Computed values

Compound & Symmetry & Functional & Formation energy per atom [eV/atom] & lab value \\
\hline
Cs2HgSe2 & Pbam, No. 55 & r2SCAN0 & -1.11 & - \\
alpha-As2Te3 & C2/m & vdW-DF-cx & -0.01 & formation enthalpy = -37.7 kJ/mol (monoclinic, 298.15 K) \\